DFT results

Crystal, Space group, Method, Mean nearest-neighbour (NN) distance of zirconium for a coordination number of 5 [angstrom]
ZrNb3Ti4Ge4, Amm2, DFT (r2SCAN), 2.719